Within revPBE, zinc-blende MgO is found to have an energy difference ΔE vs. the rock salt (B1) structure of 81.77 meV atom⁻¹.
AgCl in P63mc was studied in MACE-MPA-0 (machine-learned potential), where its energy difference ΔE vs. the rock salt (B1) structure equals -25.29 meV atom⁻¹.
Within PET-MAD-S 1.6 (machine-learned potential), VN in P63/mmc is found to have an energy difference ΔE vs. the rock salt (B1) structure of -78.86 meV atom⁻¹.
CsCl-type CsBr in Pm-3m was studied in DFT-LDA (remark: doubtful: it includes the strain energy of another functional's geometry), where its energy difference ΔE vs. the rock salt (B1) structure equals -32.68 meV atom⁻¹.
LiBr in Pm-3m was studied in vdW-DF2, where its energy difference ΔE vs. the rock salt (B1) structure equals 267.9 meV atom⁻¹.
PbSe in P63/mmc was studied in rev-vdW-DF2, where its energy difference ΔE vs. the rock salt (B1) structure equals 148.6 meV atom⁻¹.
CdTe was studied in PET-MAD-S 1.6 (machine-learned potential), where its energy difference ΔE vs. the rock salt (B1) structure equals -163.8 meV atom⁻¹.
GeS in Ibam was studied in r2SCAN meta-GGA (remark: doubtful: it includes the strain energy of another functional's geometry), where its energy difference ΔE vs. the rock salt (B1) structure equals -3.89 meV atom⁻¹.
zinc-blende YN was studied in HSE06 hybrid DFT (remark: doubtful: it includes the strain energy of another functional's geometry), where its energy difference ΔE vs. the rock salt (B1) structure equals 285.1 meV atom⁻¹.
B3 LiCl was studied in PBE+D3, where its energy difference ΔE vs. the rock salt (B1) structure equals 25.60 meV atom⁻¹.
Within DFT (PBE), TaC in F-43m (remark: doubtful: it includes the strain energy of another functional's geometry) is found to have an energy difference ΔE vs. the rock salt (B1) structure of 523.2 meV atom⁻¹.